Simulation summary

OFR2 predicts that SrPdPb3 in I4mm (constrained to the SrPdSn3 lattice) (remark: doubtful) has a density of states within about 0.2 eV of the Fermi energy of 0.314 states/eV per atom.